Crystal	Space group	System	Theory	Remark	Result
ScGeSe3	R-3	-	rVV10	-	atomic volume 25.5 Å3/atom
BiScS₃	P2₁/m	-	PBEsol	-	formation enthalpy -1.16 eV per atom
Zr3S4Se2	P31m	-	r²SCAN+D3(BJ)	-	formation enthalpy -1.78 eV per atom
SrCaMgN₆C₆O₆	R3	-	r²SCAN	-	formation enthalpy -1.32 eV per atom
Li₂InGaSe₄	I-4	at 3 GPa	PBEsol	-	lowest optical phonon frequency at Γ (imaginary shown as negative) 53.36 cm⁻¹; mean high-frequency relative permittivity 6.170; direction-averaged n(0) 2.484; double refraction (n_e − n_o) 0.070
In₆Al₂N₅As₃	Cm	-	r²SCAN	without LO-TO splitting	highest Γ-point phonon frequency 663 cm⁻¹
YSc₂InN₄	I-4m2	-2.4% biaxial strain in the (001) plane	Hartree-Fock	-	calculated energy gap 8.37 eV
Ba₂SrB₂O₆	C2/m	-	HSE06	-	calculated minimum vertical band gap 5.346 eV
PdAuIn₂	P-3m1	+3% biaxial strain in the (0001) plane	r²SCAN	-	(0001) out-of-plane strain -1.828 %
BeCd2ZnTe4	R3m	-	PBE0	-	calculated energy gap 2.54 eV
TiAgAl2	P4mm	-	PET-OMat-S (machine-learned potential)	-	atomic volume 16.6 Å3/atom
RuIr₃	P-6m2	-	PBEsol	-	atomic volume 13.9 Å3/atom
BaGeF₆	R-3m	-	HSE06+BSE	-	binding energy of the lowest Q = 0 exciton 2.265 eV; energy of the first bright exciton 7.078 eV; n at 589 nm including e–h interaction 1.562
BaMgAg	P4/nmm	-	WC	without LO-TO splitting	highest Γ-point phonon frequency 230 cm⁻¹
Sn₇Si	R3m	+1.5% biaxial strain in the (11-20) plane, other dimensions held	PET-OMAD-S (machine-learned potential)	-	ΔE vs. the undeformed cell 4.428 meV/atom; average in-plane normal stress (+ tensile, − compressive) 1.409 GPa
IrPdO₄	Cmmm	+2.25% biaxial strain in the (001) plane, other dimensions held	SevenNet-0 (machine-learned potential)	-	lowest optical phonon frequency at Γ (imaginary shown as negative) 127.2 cm⁻¹